First-principles data

When Ru(C₂O₄)₃³⁻ (aq) (octahedral, doublet, ligand bound by 6 carboxyl O; ligand, in any protonation state: oxalate) is calculated with B3LYP-D4/C-PCM with 12 explicit outer waters, the mean bond length from Ru to the ligand's carboxyl O is 2.046 Å, the number of hydrogen bonds donated to the outer waters is 0.00 and the number of hydrogen bonds accepted from the outer waters is 10.